DFT-r2SCAN run on AlPd5 (space group No. 189) finished: average QTAIM atomic volume of Pd = 16.1 Å3, average QTAIM atomic volume of Al = 7.2 Å3
DFT-r2SCAN run on Mn3Sc2Si4 (space group No. 14) finished: average QTAIM atomic volume of Sc = 10.6 Å3, average QTAIM atomic volume of Mn = 12.2 Å3, average QTAIM atomic volume of Si = 18.2 Å3
DFT-r2SCAN run on CoNi5Ga6 (space group Immm) finished: average QTAIM atomic volume of Co = 11.9 Å3, average QTAIM atomic volume of Ni = 12.1 Å3, average QTAIM atomic volume of Ga = 11.8 Å3
DFT-r2SCAN run on MnAc2N4 (space group No. 11) finished: average QTAIM atomic volume of Mn = 7.6 Å3, average QTAIM atomic volume of Ac = 22.6 Å3, average QTAIM atomic volume of N = 16.1 Å3
DFT-r2SCAN run on Na2Eu(CO3)F3 (space group Pbca) finished: average QTAIM atomic volume of Na = 8.6 Å3, average QTAIM atomic volume of Eu = 14.1 Å3, average QTAIM atomic volume of C = 3.3 Å3, average QTAIM atomic volume of O = 15.6 Å3, average QTAIM atomic volume of F = 14.6 Å3
DFT-r2SCAN run on lithium aluminum molybdate (space group No. 2) finished: average QTAIM atomic volume of Li = 3.3 Å3, average QTAIM atomic volume of Al = 3.2 Å3, average QTAIM atomic volume of Mo = 10.3 Å3, average QTAIM atomic volume of O = 15.3 Å3
r2SCAN+rVV10 run on CdPb2O2IBr (space group No. 8) finished: average QTAIM atomic volume of Pb = 24.9 Å3, average QTAIM atomic volume of Cd = 16.3 Å3, average QTAIM atomic volume of O = 14.0 Å3, average QTAIM atomic volume of I = 40.8 Å3, average QTAIM atomic volume of Br = 34.6 Å3
DFT-r2SCAN run on Pt3Pd12Ni (space group No. 123) finished: average QTAIM atomic volume of Ni = 11.2 Å3, average QTAIM atomic volume of Pd = 14.6 Å3, average QTAIM atomic volume of Pt = 16.9 Å3
DFT-r2SCAN run on MnLi3NaN3 (space group No. 148) finished: average QTAIM atomic volume of Na = 8.9 Å3, average QTAIM atomic volume of Li = 3.1 Å3, average QTAIM atomic volume of Mn = 10.2 Å3, average QTAIM atomic volume of N = 19.4 Å3
DFT-r2SCAN run on Ag2LaSrGe2 (space group No. 164) finished: average QTAIM atomic volume of Sr = 20.1 Å3, average QTAIM atomic volume of La = 23.0 Å3, average QTAIM atomic volume of Ag = 25.1 Å3, average QTAIM atomic volume of Ge = 28.3 Å3
DFT-r2SCAN run on Cd2CaCs3F9 (space group No. 164) finished: average QTAIM atomic volume of Cs = 31.9 Å3, average QTAIM atomic volume of Ca = 11.4 Å3, average QTAIM atomic volume of Cd = 14.0 Å3, average QTAIM atomic volume of F = 15.1 Å3
DFT-r2SCAN run on Au4La (space group No. 139) finished: average QTAIM atomic volume of La = 20.5 Å3, average QTAIM atomic volume of Au = 22.1 Å3
DFT-r2SCAN run on GaAg4Ca (space group No. 216) finished: average QTAIM atomic volume of Ca = 14.1 Å3, average QTAIM atomic volume of Ag = 20.4 Å3, average QTAIM atomic volume of Ga = 23.7 Å3
r2SCAN+U run on LaCrP2O8 (space group No. 147) finished: average QTAIM atomic volume of La = 18.1 Å3, average QTAIM atomic volume of Cr = 7.6 Å3, average QTAIM atomic volume of P = 2.7 Å3, average QTAIM atomic volume of O = 14.0 Å3
DFT-r2SCAN run on Ru4Sc5Y (space group No. 123) finished: average QTAIM atomic volume of Y = 32.6 Å3, average QTAIM atomic volume of Sc = 11.4 Å3, average QTAIM atomic volume of Ru = 24.6 Å3
DFT-r2SCAN run on KCdCO3F (space group No. 188) finished: average QTAIM atomic volume of K = 19.2 Å3, average QTAIM atomic volume of Cd = 14.7 Å3, average QTAIM atomic volume of C = 3.5 Å3, average QTAIM atomic volume of O = 14.9 Å3, average QTAIM atomic volume of F = 16.8 Å3